Within HSE06 hybrid DFT, PbMgSSe (space group C2/m) is found to have an atomic volume of 29.0 Å³ per atom. ZnPt (space group Pm-3m) was studied in r2SCAN meta-GGA (remark: doubtful), where its mean Fermi velocity ⟨vF⟩ equals 5.767 10⁵ m/s. Within GAM, Ba2Pb2P2O (space group I4/mmm) is found to have a Voigt–Reuss–Hill shear modulus of 23.29 GPa, a Young's modulus E in the Hill approximation of 58.77 GPa, a single-crystal elastic constant C11 of 84.70 GPa, a single-crystal elastic constant C12 of 21.39 GPa, a single-crystal elastic constant C13 of 21.42 GPa and a single-crystal elastic constant C33 of 73.31 GPa. YAlCO (space group R-3m) was studied in r2SCAN meta-GGA, where its reciprocal of the direction-averaged inverse hole effective mass equals 0.408 m0. Hf2N2S (space group I4/mmm) was studied in WC (remark: without LO-TO splitting), where its highest-frequency Γ mode without LO–TO splitting equals 670 1/cm. TaZr2TiN4 (space group Pmm2) was studied in r2SCAN meta-GGA, where its electron-phonon resistivity at 300 K equals 26.3 μΩ cm. Li2TeIBr5 (space group Cm) (-1% uniaxial strain along [100]) was studied in rVV10, where its strain energy Es equals 0.309 meV atom⁻¹ and its σ (uniaxial, tension positive) equals -0.331 GPa. HfZr2N (space group C2) (-0.5% [100] uniaxial strain) was studied in HSE06 hybrid DFT, where its calculated band gap Eg equals 0.00 eV.